DFT results

At the HSE level, a C atom (bonded to 1 N at 1.43 Å and 3 C at 1.64 to 1.69 Å; bonded to the added N; 0.9 Å into the 4H-SiC from the interface at the Si face (0001) of 4H-SiC) at a regular C-C bond with added NH (charge 0; 0.1 Å into the 4H-SiC from the interface at the Si face (0001) of 4H-SiC) in a stack of 4H-SiC/SiO₂ heterostructure formed on the polar faces (model no. 4) (remark: one small model of the interface; a bond of the stack has broken; the named bond stays whole, and another breaks) shows an intrinsic-atomic-orbital (IAO) charge of C (ground state) of 0.20 e.